Simulation summary

The (11-20) surface of Au3AgIn (space group P3m1) (4.6 Å film) was studied in GGA-PBE, where its surface energy σ equals 0.62 J/m^2.
The (11-20) face of trigonal SrGaAl<sub>2</sub>As (space group #156) (6.4 Å thick) was studied in GGA-PBEsol, where its surface energy σ equals 0.72 J/m^2.
The (11-20) face of rhombohedral NiAl (space group #166) (5.4 Å thick) was studied in LDA, where its surface energy σ equals 2.05 J/m^2.
The (11-20) face of rhombohedral TaNbCN (space group #160) (4.7 Å thick) was studied in GGA-PBEsol, where its surface energy σ equals 3.13 J/m^2.
The (11-20) face of hexagonal TiAl (space group #187) (10.1 Å thick) was studied in LDA (remark: doubtful: it includes the strain energy of another functional's geometry), where its surface energy σ equals 1.70 J/m^2.
The (0001) face of C40 MoSi<sub>2</sub> (8.8 Å thick) was studied in GGA-PBE (remark: doubtful: it includes the strain energy of another functional's geometry), where its surface energy σ equals 2.03 J/m^2.
Within PET-OMAD-S (machine-learned potential), the (11-20) face of trigonal W<sub>2</sub>CO (space group #156) (5.9 Å thick) is found to have a surface energy σ of 1.37 J/m^2.
Within PBE+D4, the (010) face of monoclinic BiSb<sub>3</sub>SeTe<sub>5</sub> (space group #8) (8.5 Å thick) (remark: doubtful: it includes the strain energy of another functional's geometry) is found to have a surface energy σ of 0.55 J/m^2.
Within GGA-PBE, the (111) face of Ag (4.8 Å thick) is found to have a surface energy σ of 0.73 J/m^2. Experiment gives Ag (Fm-3m) a mean surface energy of 1.14 J/m².
Within GGA-PBEsol, the (001) surface of Ni3Sn2Sb2 (space group C2/m) (10.2 Å film) is found to have a surface energy σ of 0.86 J/m^2.
Within GGA-PBE, the (11-20) face of rhombohedral Mg<sub>2</sub>Hg<sub>2</sub>S<sub>3</sub>Se (space group #160) (4.2 Å thick) is found to have a surface energy σ of 0.21 J/m^2.
The (11-20) face of trigonal Ga<sub>2</sub>AlSb<sub>3</sub> (space group #156) (4.4 Å thick) was studied in PW91 (remark: doubtful: it includes the strain energy of another functional's geometry), where its surface energy σ equals 0.42 J/m^2.